DFT results

According to HSE, Y₂AuPd₃ (space group P4mm) (+1% uniaxial deformation along [100]) has a theoretical band-gap energy of 0.0 eV.
At the rVV10 level, CH₇Ga₃O (space group P1̄) shows an average volume per atom of 14 Å^3/atom.
At the r²SCAN level, ZrTa₂CrC₄ (space group R3m) shows a magnetic moment per atom of 0.3 μB/atom.
According to r²SCAN, Lu₂GeSe (space group R3̄m) has a density of states within about 0.2 eV of the Fermi energy of 0.135 states/eV per atom, a G_VRH of 50.93 GPa, a polycrystalline Young's modulus (Hill) of 123.8 GPa, an elastic stiffness c11 of 134.8 GPa, an elastic stiffness c12 of 39.11 GPa and an elastic stiffness c13 of 42.99 GPa.
At the HSE level, Y₃Co₇Pt₂ (space group R3̄m) shows a magnetic moment per atom of 1.0 μB/atom.
According to PET-OMat-S (machine-learned potential), ZrNb₃WN₅ (space group Imm2) has an average volume per atom of 11 Å^3/atom.
According to r²SCAN, Zr₃Fe₂Cu (space group Cmmm) has a maximum first-shell Cu–neighbour separation r_max of 3.216 Å.
At the PET-MAD-S 1.6 (machine-learned potential) level, Cu₂CdGeS₄ (copper cadmium germanium sulfide) (space group P1) shows an E_f of -0.5 eV/atom.
At the GGA-PBEsol level, ordered YSc₀.₅Ga₀.₅N₂ (space group I4̄m2) shows an E_onset (α = 10 μm⁻¹) of 1.569 eV, a power reflection coefficient at 589 nm of 33.90 %, a RI at 589 nm of 3.594, a k at 589 nm of 0.801, a RI at 193 nm of 2.405 and a k at 193 nm of 1.527.
According to HSE, Mg2CuGaSe4 (space group I-4) (at 4 GPa) has a theoretical band-gap energy of 2.5 eV.
At the DFT-LDA level, BaAlGeH (space group P3m1) (+1% uniaxial deformation along [0001]) shows a direction-averaged hole mass mh (harmonic mean) of 0.601 m₀, an E(ε) − E(0) of 0.283 meV per atom and an applied uniaxial stress (σ > 0 for tension) of 0.531 GPa.
According to HSE06+D3, carbon dioxide-III has a theoretical band-gap energy of 8.3 eV.